First-principles data

Task: estimate the DFT-r2SCAN result for Cu₃Mo₂O₉ [P-1].
Answer: shear modulus 25 GPa and Young's modulus 65 GPa

Q: What does DFT-r2SCAN give for TmTi₂Pd₉ [P4/mmm]?
A: The volume is 15.3 Å³ per atom.

Q: What does DFT-r2SCAN give for GeW6O18 [Amm2]?
A: The volume is 14.6 Å³ per atom.

As measured, ZrMo2O8 (phase not stated) has a density of 3.9 g/cm³.
Q: What does optB86b-vdW give for ZrMo₂O₈ (zirconium(IV) molybdate) [C2/m]?
A: The density is 4.19 g/cm³ and the energy above competing phases is 20 meV/atom.

Task: estimate the DFT-r2SCAN result for a nickel interstitial in ζ-Ti₄N₃.
Answer: binding energy of one added Ni atom -2.18 eV, volume that one added Ni atom takes up 13.4 Å³ and change of the cell's net moment with one Ni atom added 0.00 μB

Task: estimate the DFT-HSE06 result for Sr3Al2P4 [C2/c].
Answer: theoretical least direct gap 1.95 eV and theoretical band gap with spin-orbit coupling 1.95 eV

Experimentally, NdTe (Fm-3m) has a density of 7.4 g/cm³ (cubic, theoretical density).
Task: estimate the DFT-r2SCAN result for NdTe (neodymium monotelluride) [Fm-3m].
Answer: density 7.02 g/cm³ and states at Fermi level 0.561 per eV per atom

Q: What does r2SCAN+rVV10 give for HgZn₃Se₄ [I-42m]?
A: The energy of formation is -0.67 eV per atom.